Calculated properties

Formula & Space group & System & Functional & Remark & Result \\
\hline
HfPt$_{6}$Cu & No. 123 & neutral antisite platinum on the copper sublattice, 32 atoms per supercell, pure elements as reference & r²SCAN & - & energy of formation 0.64 eV \\
PdCo$_{3}$SiGe$_{3}$ & No. 8 & - & r²SCAN & - & a-axis lattice constant 11.66 Å; b 3.585 Å; c-axis lattice parameter 5.438 Å; theoretical density 8.159 g/cm^3; mean nearest-neighbour (NN) spacing 2.317 Å; β angle of the conventional unit cell 108.6 degrees \\
rock-salt ScN & Fm-3m & Mo substituting for Sc, 1 in 16 & GGA-PBEsol & - & calculated HOMO-LUMO gap 0.000 eV \\
LaRh4In6 & I-42m & - & r2SCAN+SOC & - & density of states within about 0.4 eV of the Fermi energy 0.548 states/eV per atom \\
Ti$_{3}$Nb$_{2}$Ru$_{5}$(101) surface & No. 123 & d$_{slab}$ = 12.0 Å & r²SCAN & - & calculated band gap 0.00 eV \\
Ca$_{2}$Sc$_{2}$Sb$_{2}$P & No. 139 & neutral antisite phosphorus on the antimony sublattice, 35 atoms per supercell, pure elements as reference & DFT-LDA & doubtful: it includes the strain energy of another functional's geometry & energy of formation 0.39 eV \\
InGa3Se3S & Pm & sheet, 1 layer & PET-OMat-S+D3(BJ) (machine-learned potential) & - & formation energy -0.50 eV per atom \\
Sn$_{3}$Si$_{5}$C$_{3}$Ge$_{5}$ & No. 6 & - & r²SCAN & - & density of states within about 0.4 eV of the Fermi energy 0.073 states/eV per atom \\
AcZnAsO(100) surface & No. 129 & d$_{slab}$ = 4.1 Å & HSEsol & - & calculated lowest direct bandgap 1.659 eV \\
Li3TaO4 & C2/m & (010) surface, 7.6 Å film & mBEEF & - & EA 4.95 eV \\
Cd$_{4}$ZnS$_{4}$Te & No. 44 & neutral vacancy on the sulfur sublattice (site 3 of 4), 30 atoms per supercell, pure elements as reference & MACE-MPA-0+D3(BJ) (machine-learned potential) & - & energy of formation 3.08 eV \\
stannite copper zinc germanium selenide & No. 121 & iridium-on-copper substitution, 1 out of 8 & MS1 & doubtful: it includes the strain energy of another functional's geometry & ΔE$_{sub}$ 2.64 eV \\